Calculated properties

| Formula | Symmetry | Case | Theory | Calculated maximum bandgap in the neighbourhood of the Fermi energy [eV] | Calculated energy gap between occupied and unoccupied states [eV] |
|---|---|---|---|---|---|
| InAl3P4 | Pm | B substituting for Al (site 2 of 3), 1 in 12 | DD-RSH-CAM | 2.235 | 2.235 |